DFT results

We ran optPBE-vdW on RhAuCu4 (space group Pmmm) (-1.5% (001) biaxial strain) and found that its computed bandgap is 0.00 eV.

When K2NaNF6 (space group Fm-3m) is calculated with WC, the computed lowest direct bandgap is 3.026 eV.

When IrBiO4 (space group C2/c) is calculated with BEEF-vdW, the formation enthalpy is -0.94 eV/atom.

When C26H28N4O2 (space group P21/c) (0.5 GPa) is calculated with rVV10, the lowest optical-branch frequency at the BZ center (negative for an imaginary mode) is 24.37 cm-1.

When VPt2S2Se4 (space group P3m1) (spins ferromagnetic) is calculated with HSE06+D3(BJ), the total magnetic moment per atom is 0.12 μB/atom.

When Cu2CoI4 (space group Fmm2) (+2.25% (001) biaxial strain) is calculated with PBEsol (remark: doubtful: two programs disagree under PBEsol), the median optical excitation energy is 1.762 eV.

When CsNa2AsSe4 (space group I-42m) is calculated with LDA, the formation enthalpy is -0.71 eV/atom.

We ran MACE-MPA-0 (machine-learned potential) on Ba3In2Se6 (space group I4/mmm) and found that its lowest optical-branch frequency at the BZ center (negative for an imaginary mode) is -33.19 cm-1.

When Zn3Cd5Se4Te4 (space group Cm) is calculated with Stillinger-Weber (force field), the bulk modulus B0 is 55 GPa.

We ran PBEsol on BiTl2FeO6 (space group R3) (remark: not the ground state) and found that its C44 is 36.73 GPa, its maximum atom-resolved spin moment is 3.783 Bohr magnetons, its Hill-averaged Poisson ratio is 0.363, its longitudinal sound velocity vl (polycrystalline) is 4.295 km/s, its S-wave velocity of the polycrystalline material is 1.992 km/s and its θD from the mean sound velocity is 279.6 K.

When Sc2GeSe4 (space group P1) (ordering with P1 symmetry, 61% of pairs unlike) is calculated with PET-OMat-S (machine-learned potential), the cell volume per atom is 24.6 Å³/atom.

We ran MACE-MPA-0 (machine-learned potential) on MgVO3 (space group Cmcm) (-3% (010) biaxial strain) and found that its total energy per atom referenced to zero strain is 14.35 meV/atom and its avg. in-plane stress (+ = tension) is -5.314 GPa.

When CuSn3O4 (space group P4mm) is calculated with r2SCAN+rVV10, the N(E) within ~0.4 eV of EF is 0.180 states/eV per atom.

We ran HSE12s on VPtPdCu (space group F-43m) and found that its N(E) within ~0.2 eV of EF is 0.625 states/eV per atom and its Fermi-surface average of vF is 3.011 10⁵ m/s.

We ran PBEsol on GaSnO3 (space group P-31m) and found that its θD from the mean sound velocity is 360.7 K.

When Nb4Ru4CN3 (space group I4mm) is calculated with r2SCAN, the lattice parameter a is 4.295 Å, the lattice parameter c is 15.66 Å, the mass per unit volume is 9.541 g/cc and the mean NN distance is 2.092 Å.

We ran PBEsol on Fe2Pt5Zn (space group I4/mmm) (spins alternating (110) planes) and found that its cell volume per atom is 14.0 Å³/atom.

When In4Ga2Se5S (space group P3m1) (under uniaxial strain of +1.2% in the [1-100] direction) is calculated with HSE06+D3, the average transverse strain is -0.312 %.

When Mn5Pd (space group P-62m) is calculated with TPSS, the N(E) within ~0.2 eV of EF is 1.378 states/eV per atom.

When Pt5PbP (space group P4/mmm) (-1.2% biaxial strain in the (110) plane) is calculated with HSEsol+SOC, the N(E) within ~0.2 eV of EF is 0.300 states/eV per atom.

When ZnZrF6 (space group P-31c) is calculated with HSE06+BSE, the lowest direct exciton binding energy is 2.116 eV, the energy of the lowest optically active exciton is 6.233 eV and the n(589 nm) with excitonic effects is 1.584.

When Au4Bi3Sb (space group I4/mmm) is calculated with PET-OMat-S (machine-learned potential), the lowest optical-branch frequency at the BZ center (negative for an imaginary mode) is 27.93 cm-1.

When Rh8Cu (space group I4/mmm) (at 8 GPa) is calculated with vdW-DF2, the N(E) within ~0.2 eV of EF is 1.955 states/eV per atom.

We ran MS1 on Ta2Nb2CN (space group P3m1) and found that its computed bandgap is 0.00 eV.